Computed values

Within DD-PBE0 on HSE06 geometries, Tc on a lattice site in diamond (C) (charge 0, spin 1/2, about D2d symmetry, nucleus: C with 4 C at 1.52 to 1.55 Å, 3.92 Å from the atom with the most spin, mean of 4 alike) is found to have an isotropic ¹³C hyperfine coupling a of 3.74 MHz, an axial ¹³C hyperfine coupling b (A∥ = a + 2b) of 0.74 MHz and a net spin on the atom (in its Voronoi cell) of 0.004 electrons.
Within HSE, a Cd atom occupying a Si lattice site in 4H-CSi (4H polytype, charge -1, spin 1/2, on the hexagonal site of Si, about C1 symmetry, nucleus: C with 4 Si at 1.88 to 1.89 Å, 2.87 Å from the atom with the most spin) is found to have an isotropic ¹³C hyperfine coupling a of 13.0 MHz, an axial ¹³C hyperfine coupling b (A∥ = a + 2b) of 8.49 MHz, a net spin on the atom (in its Voronoi cell) of 0.073 electrons, a net s spin on the atom (in its PAW sphere) of 0.003 electrons and a net p spin on the atom (in its PAW sphere) of 0.046 electrons.
Within HSE, the complex formed by a C atom occupying a N lattice site and a C atom occupying a N lattice site in wurtzite AlN (P6_3mc, hexagonal) (charge -1, spin 1/2, about Cs symmetry, nucleus: C with 4 Al at 1.91 to 1.96 Å, part of the defect, 2.99 Å from the atom with the most spin) is found to have an isotropic ¹³C hyperfine coupling a of 44.3 MHz, an axial ¹³C hyperfine coupling b (A∥ = a + 2b) of 34.1 MHz, a net spin on the atom (in its Voronoi cell) of 0.360 electrons, a net s spin on the atom (in its PAW sphere) of 0.013 electrons and a net p spin on the atom (in its PAW sphere) of 0.195 electrons.